Computed values

## EuZnCl4 in Pnna
PBE+U results
total magnetic moment per atom: 1.17 Bohr magnetons per atom

## CuAl in R-3m
rVV10 results
near-Fermi-level density of states (DOS, window half-width ≈ 0.2 eV): 0.317 states/eV per atom

## Cd2LaTaN4 in I-4m2, at 6 GPa
DFT (PBE) results
V/N: 13.9 Å³/atom

## Fe5B2Si in I4/mcm
PET-OMat-S (machine-learned potential) results
V/N: 9.7 Å³/atom

## TiMoCo4 in P-6m2, +2.4% shear strain between [0001] and [1-100]
DFT (PBE) results
avg. NN distance rNN: 2.433 Å
min. Mo–1NN distance: 2.681 Å
distance from Mo to its farthest first-shell neighbor: 2.908 Å

## TaLiS2 in P63/mmc
HSE06 hybrid DFT results
calculated energy gap: 0.60 eV

## TiMoN in I41md, +2.4% uniaxial strain along [100]
SCAN results
near-Fermi-level density of states (DOS, window half-width ≈ 0.2 eV): 0.739 states/eV per atom

## SrCaH4 in Pmn21
DFT (PBE) results
V/N: 13.4 Å³/atom

## W3MoO12 in P4, -1% biaxial strain in the (100) plane
DFT (PBEsol) results
V/N: 13.3 Å³/atom

## Mo2ReS3Se3, sheet, +2% biaxial strain in its plane
WC results
calculated energy gap: 0.00 eV

## ordered GaP0.25As0.75 in P-4m2, on the lattice of Al4PAs3
DFT (PBEsol) results
lowest zone-center optical phonon frequency (negative if imaginary): 68.73 cm-1

## HfWO5 in Pmn21, at 16 GPa
DFT (PBE) results
calculated Eg (direct): 0.837 eV

## GeSi2N4 in Cc, +1.6% uniaxial strain along [100], other dimensions held
SevenNet-0+D3(BJ) (machine-learned potential) results
E_strain: 2.757 meV atom⁻¹
stress along the uniaxial loading direction (positive for tension): 5.424 GPa

## CdZnSn2O6 in R3
WC results
ΔEf: -1.62 eV/atom

## A15 V3Ga, +2.25% shear strain between [110] and [001]
DFT-LDA results
near-Fermi-level density of states (DOS, window half-width ≈ 0.2 eV): 1.804 states/eV per atom

## Pb2HfNbO6 in P4/mmm
optB88-vdW results
near-Fermi-level density of states (DOS, window half-width ≈ 0.2 eV): 0.378 states/eV per atom